First-principles data

Task: estimate the Stillinger-Weber (force field) result for rhombohedral Hg3Cd5Se6Te2 (space group R3m).
Answer: C44 20.73 GPa, Hill-averaged Poisson ratio 0.301, aggregate compressional wave velocity VP 3.432 km/s, shear sound speed (polycrystalline) 1.831 km/s and Debye temperature from elastic wave velocities 197.5 K